monoclinic Y₄SiPTe₂ [P2/m], Sn on the Si site (Sn(Si)), 1 out of 4 by r2SCAN => substitution energy 0.4 eV
stannite Cu2ZnSiTe4 [I-42m], As substituting for Si, 1 in 4 by SG4 => substitution energy 0.8 eV
alpha-P$_3$N$_5$ [C2/c, #15], N-site O (site 2 of 3), 1-in-20 replacement by PBEsol => substitution energy -0.1 eV
In4AlAsSb4 [Imm2], P substituting for Sb (site 2 of 4), 1 in 12 by r2SCAN => substitution energy -0.2 eV